Computed values

At the r²SCAN level, diffusion of Ti-site Re via Ti vacancies in rock-salt titanium mononitride [Fm-3m] shows a migration barrier in all three dimensions of 4.09 eV and a max. ETS over solute jumps of 4.09 eV.
At the r2SCAN+rVV10 on a learned potential's paths level, vacancy-mediated Te self-diffusion in Ge5As2Te8 [P-3m1] (path: the easiest) shows a diffusion energy barrier of 1.01 eV.